crystal & system & functional & remark & min. Ti-Cu interatomic distance, d_min [Å] & Bader charge of the Ti solute [e] & grain boundary expansion relative to the clean boundary, measured along the boundary normal [Å] \\
\hline
Ti at the Σ5 [001] symmetric tilt grain boundary with (210) boundary plane in fcc Cu & substitutional solute on the Cu site, 1.17 atoms nm⁻² & r2SCAN meta-GGA & the solute changed the boundary's structure & 2.51 & 1.44 & 0.00 \\